First-principles data

With r²SCAN+U, we obtain for tetragonal BaTi2Nb2O6 (P4/mmm, tetragonal) an average Ba Bader charge of 1.60 e, an average Ti Bader charge of 1.95 e, an average Nb Bader charge of 1.24 e and an average O Bader charge of -1.33 e.

With DFT (r2SCAN), we obtain for orthorhombic Pd2CuSn (Pmmn, orthorhombic) an average Pd Bader charge of -0.45 e, an average Cu Bader charge of 0.19 e and an average Sn Bader charge of 0.71 e.

Calculations on tetragonal Zr4PdSn (P4/mcc, tetragonal) with DFT (r2SCAN) yield an average Zr Bader charge of 0.82 e, an average Pd Bader charge of -1.81 e and an average Sn Bader charge of -1.48 e.

With DFT (r2SCAN), we obtain for tetragonal KAc2CuO5 (P4/mbm, tetragonal) an average K Bader charge of 0.84 e, an average Cu Bader charge of 1.18 e, an average Ac Bader charge of 2.23 e and an average O Bader charge of -1.30 e.

With DFT (r2SCAN), we obtain for monoclinic Na3Ca(CO3)(PO4) (P21/m, monoclinic) an average Na Bader charge of 0.89 e, an average Ca Bader charge of 1.63 e, an average C Bader charge of 2.33 e, an average P Bader charge of 3.86 e and an average O Bader charge of -1.50 e.

With DFT (r2SCAN), we obtain for Sc5Zr4Ag (P4/mmm) an average Sc Bader charge of 1.11 e, an average Zr Bader charge of -1.04 e and an average Ag Bader charge of -1.41 e.

With DFT (r2SCAN), we obtain for orthorhombic SrSeO4 (Cmce, orthorhombic) an average Sr Bader charge of 1.71 e, an average Se Bader charge of 2.99 e and an average O Bader charge of -1.18 e.

Calculations on tetragonal KSrF4 (I41/amd, tetragonal) with DFT (r2SCAN) yield an average K Bader charge of 0.90 e, an average Sr Bader charge of 1.73 e and an average F Bader charge of -0.66 e.